{"formula": "protonolysis reaction Ir(OH)3F3(g) + H2O(g) → Ir(OH)4F2(g) + HF(g)", "xc": "PW6B95-D3(BJ)//ωB97X-D3(BJ)", "remark": "the same calculation in ωB97M-V missed its lab check on transition metals' reaction enthalpies; strong spin-orbit coupling is left out", "reaction enthalpy at 298 K [kJ/mol]": 0.9}
{"formula": "corundum (alumina)", "case": "lead at the aluminum position, charge 0, spin 1/2, about C3 symmetry, nucleus: Al with 6 O at 1.88 to 1.96 Å, 2.96 Å from the atom with the most spin", "xc": "PBEsol on HSE06 geometries", "remark": "the isotropic part lacks core polarization", "isotropic ²⁷Al hyperfine coupling a [MHz]": -2.87, "axial ²⁷Al hyperfine coupling b (A∥ = a + 2b) [MHz]": 0.34}